mTASK gives ruthenium-site gold in RuRh2Ga3 (P-3m1) (25% Au) a density of states within about 0.4 eV of the Fermi energy of 0.285 states/eV per atom.
GGA-PBEsol gives scandium-site tungsten (3-fold site) in Sc4GaN3 (P6_3/mmc) (3.12% W) a density of states within about 0.4 eV of the Fermi energy of 0.234 states/eV per atom.
rVV10 predicts that hafnium-site bismuth (site 1 of 2) in TiHf2TaSe8 (P2/m) (1 in 4) has a density of states within about 0.4 eV of the Fermi energy of 0.519 states/eV per atom.
r2SCAN+D3(BJ)-ATM gives a neutral native silicon interstitial in Sc8Si3Te4Se (R-3m) (32-atom cell) a density of states within about 0.4 eV of the Fermi energy of 0.401 states/eV per atom.